Calculated properties

Formula, Space group, Case, Theory, Remark, Cell spin magnetic moment [Bohr magnetons], Largest atomic spin magnetic moment [Bohr magnetons]
scandium orthoniobate (ScNbO4), "C2/m, no. 12", "Sc-site Cd, 1 in 6", PBEsol, -, 1, 0.168
Mo2VSe2Te4, "P3m1, no. 156", "Se-site Bi (site 1 of 2), 1 in 8", r2SCAN+rVV10, "doubtful: the moment doesn't fit the electron count, so bands are partly filled on this k-mesh", 6, 1.595
KB3H8, P21/m, "C substituting for B (4-fold site), 1 in 12", rMS-RPBEl, -, 1, 0.254
PdSe6I2, -, "Se-site As (site 2 of 3) in a sheet, 1 in 24", r2SCAN+D3(BJ), -, 1, 0.407